Simulation summary

r2SCAN+rVV10 gives Rb2Bi2Hf3S10 [C2/m] a density of 4.98 g/cm³ and a cohesive energy of 4.76 eV/atom.
r2SCAN+U predicts that HfTi2O6 [Pbcn] has a density of 6.49 g/cm³ and an energy above competing phases of 9 meV/atom.
r2SCAN meta-GGA gives Ge3SiO8 [I-42m] a density of 4.50 g/cm³, an energy above competing phases of 211 meV/atom and a cohesive energy of 5.16 eV/atom.
r2SCAN+rVV10 gives mercury telluride [Pa-3] a density of 8.70 g/cm³, an energy above competing phases of 43 meV/atom, a cohesive energy of 1.74 eV/atom and a states at Fermi level of 0.01 per eV per atom. Experimentally, HgTe (F-43m) has a density of 8.17 g/cm³ and a cohesive energy of 295 kJ/mol, or 1.53 eV per atom (heats of formation).
r2SCAN meta-GGA gives Na2Ge3P3 [C2/m] a density of 3.28 g/cm³, an energy above competing phases of -21 meV/atom and a cohesive energy of 3.32 eV/atom.
r2SCAN meta-GGA gives Ag5IF4 [C2/m] a density of 7.44 g/cm³, an energy above competing phases of 10 meV/atom and a cohesive energy of 2.89 eV/atom.
r2SCAN meta-GGA gives Ti8CN2 [C2/m] a density of 4.68 g/cm³, an energy above competing phases of 86 meV/atom, a cohesive energy of 5.89 eV/atom and a states at Fermi level of 0.40 per eV per atom.
r2SCAN+U predicts that Sr8MgV3O16 [C2/m] has a density of 5.07 g/cm³ and an energy above competing phases of 39 meV/atom.